Calculated properties

- polar orthorhombic (Pca21) HfO2 with Ta on 6.25% of the cation sites and N on 3.12% of the anion sites, stress-free, one quasi-random Hf30Ta2O62N2 cell, uniform polarization reversal with oxygen crossing the cation planes, through Pbcm: r²SCAN+rVV10 average relative displacement of anions and cations on polarization reversal 0.687 Å, mean effective charge of an anion over its switching displacement -2.04 e
- hfac* + HCOOH* → Hhfac* + HCOO* on Rh(111), Hhfac: hexafluoroacetylacetone (enol), hfac: hexafluoroacetylacetonate: harmonic transition-state theory on r²SCAN+rVV10//rev-vdW-DF2 (remark: the same calculation in rev-vdW-DF2 missed its lab check on barriers; a lower minimum lies just before the saddle; the slab's lower magnetic state isn't used) base-10 logarithm of the per-site forward rate constant in s⁻¹ at 200 °C and unit coverages 13.0, base-10 logarithm of the per-site forward rate constant in s⁻¹ at 300 °C and unit coverages 13.1, base-10 logarithm of the per-site forward rate constant in s⁻¹ at 400 °C and unit coverages 13.1
- gaseous AlF2(NH2), name: amidodifluoroaluminium: binary-encounter-Bethe (BEB) theory on Hartree-Fock orbitals with an ωB97M-V threshold (remark: not checked against measurements) maximum total EI cross section 6.41 Å², incident electron energy at maximum ionization cross section 98 eV
- silicon-I, point defect Nb_Si, in its lowest form at each charge: HSE06 minimum principal component of the elastic dipole tensor for q = 0 (positive = expansive) 5.2 eV, second-largest principal component of the elastic dipole tensor for charge state 0 (positive if the defect expands the lattice) 5.2 eV, maximum eigenvalue of the elastic dipole tensor P_ij for q = 0 (positive = expansive) 8.3 eV